Computed values

With r²SCAN+rVV10, we obtain for polar orthorhombic (Pca21) ZrO2 with uncompensated vacancies on 3.12% of the O sites (stress-free, Zr32O62 cell, uniform polarization reversal through the tetragonal structure) (remark: this method missed its lab check; real films switch at far lower fields) an intrinsic coercive field for forward switching, from the steepest slope of the energy path of 11.2 MV/cm and an intrinsic coercive field from the maximum slope of the switching path, backward of 11.3 MV/cm.
With DFT (r2SCAN), we obtain for Co-substituted polar orthorhombic HfO2 with Co on 3.12% of cation sites and 1.56% of the O sites vacant to compensate it (fully relaxed, one Hf31CoO63 SQS, uniform shift-across (SA) switching path through Pbcm, O passing through the cation planes) (remark: the same calculation in r2SCAN+rVV10 missed its lab check; real films switch at far lower fields) an intrinsic coercive field for forward switching, from the steepest slope of the energy path of 17.9 MV/cm and an intrinsic coercive field from the maximum slope of the switching path, backward of 17.9 MV/cm.
With DFT (r2SCAN), we obtain for polar orthorhombic (Pca21) HfO2 with La on 6.25% of the cation sites, Y on 6.25% of the cation sites and compensating vacancies on 3.12% of the O sites (stress-free, one quasi-random Hf28La2Y2O62 cell, uniform polarization reversal with oxygen crossing the cation planes, through Pbcm) (remark: the same calculation in r2SCAN+rVV10 missed its lab check; real films switch at far lower fields) an intrinsic coercive field for forward switching, from the steepest slope of the energy path of 28.6 MV/cm and an intrinsic coercive field from the maximum slope of the switching path, backward of 18.3 MV/cm.
Calculations on wurtzite GaN with Li on 4.17% of the cation sites and Zr on 8.33% of the cation sites (stress-free, one quasi-random Ga42Zr4Li2N48 cell, uniform polarization reversal through the layered hexagonal structure) with DFT (r2SCAN) (remark: the same calculation in r2SCAN+rVV10 missed its lab check; real films switch at far lower fields) yield an intrinsic coercive field for forward switching, from the steepest slope of the energy path of 31.7 MV/cm and an intrinsic coercive field from the maximum slope of the switching path, backward of 30.5 MV/cm.
Calculations on polar orthorhombic (Pca21) Hf0.5Zr0.5O2 with Cd on 6.25% of the cation sites and compensating vacancies on 3.12% of the O sites (stress-free, one quasi-random Hf15Zr15Cd2O62 cell, uniform polarization reversal through the tetragonal structure) with DFT (r2SCAN) (remark: the same calculation in r2SCAN+rVV10 missed its lab check; real films switch at far lower fields) yield an intrinsic coercive field for forward switching, from the steepest slope of the energy path of 10.4 MV/cm and an intrinsic coercive field from the maximum slope of the switching path, backward of 5.4 MV/cm.
Calculations on Ca-V co-doped wurtzite AlN with 16.7% Ca and 8.33% V on the cation sites (fully relaxed, one Al36Ca8V4N48 SQS, uniform switching through the layered hexagonal (P6_3/mmc) structure) with DFT (LDA) (remark: the same calculation in r2SCAN+rVV10 missed its lab check; real films switch at far lower fields) yield an intrinsic coercive field for forward switching, from the steepest slope of the energy path of 22.2 MV/cm and an intrinsic coercive field from the maximum slope of the switching path, backward of 21.6 MV/cm.
Calculations on AlN (wurtzite), In content 33.3% of cation sites (uniform switching path through layered-hexagonal, (0001) film, ε_biax = -2%, one quasirandom Al32In16N48 cell) with DFT (r2SCAN) (remark: the same calculation in r2SCAN+rVV10 missed its lab check; real films switch at far lower fields) yield an intrinsic coercive field for forward switching, from the steepest slope of the energy path of 53.7 MV/cm and an intrinsic coercive field from the maximum slope of the switching path, backward of 54.9 MV/cm.
Calculations on Zn-Si co-doped wurtzite AlN with 8.33% Zn and 8.33% Si on the cation sites (uniform switching path through layered-hexagonal, (0001) film, ε_biax = +1%, one quasirandom Al40Zn4Si4N48 cell) with DFT (PBEsol) (remark: the same calculation in r2SCAN+rVV10 missed its lab check; real films switch at far lower fields) yield an intrinsic coercive field for forward switching, from the steepest slope of the energy path of 31.7 MV/cm and an intrinsic coercive field from the maximum slope of the switching path, backward of 32.3 MV/cm.
Calculations on Y,Ta-codoped polar orthorhombic HfO2 (Pca2₁) with 12.5% Y and 12.5% Ta on the cation sites (fully relaxed, one Hf24Y4Ta4O64 SQS, uniform shift-across (SA) switching path through Pbcm, O passing through the cation planes) with r²SCAN+rVV10 (remark: this method missed its lab check; real films switch at far lower fields) yield an intrinsic coercive field for forward switching, from the steepest slope of the energy path of 17.1 MV/cm and an intrinsic coercive field from the maximum slope of the switching path, backward of 17.7 MV/cm.
With DFT (LDA), we obtain for polar orthorhombic (Pca21) ZrO2 with Nd on 6.25% of the cation sites and compensating vacancies on 1.56% of the O sites (stress-free, one quasi-random Zr30Nd2O63 cell, uniform polarization reversal with oxygen crossing the cation planes, through Pbcm) (remark: the same calculation in r2SCAN+rVV10 missed its lab check; real films switch at far lower fields) an intrinsic coercive field for forward switching, from the steepest slope of the energy path of 15.4 MV/cm and an intrinsic coercive field from the maximum slope of the switching path, backward of 14.6 MV/cm.
Calculations on polar Pca2₁ orthorhombic Hf0.5Zr0.5O2 (all stresses relaxed to zero, one SQS model Hf16Zr16O64, homogeneous (not domain-wall) switching with polar and spacer layers swapped) with r²SCAN+rVV10 (remark: this method missed its lab check; another path to the same state is lower; real films switch at far lower fields) yield an intrinsic coercive field for forward switching, from the steepest slope of the energy path of 17.2 MV/cm and an intrinsic coercive field from the maximum slope of the switching path, backward of 17.3 MV/cm.
With r²SCAN+rVV10, we obtain for polar orthorhombic (Pca21) ZrO2 with Ge on 6.25% of the cation sites ((001) film at 0% biaxial strain, one quasi-random Zr30Ge2O64 cell, uniform polarization reversal with oxygen crossing the cation planes, through Pbcm) (remark: this method missed its lab check; real films switch at far lower fields) an intrinsic coercive field for forward switching, from the steepest slope of the energy path of 17.3 MV/cm and an intrinsic coercive field from the maximum slope of the switching path, backward of 17.3 MV/cm.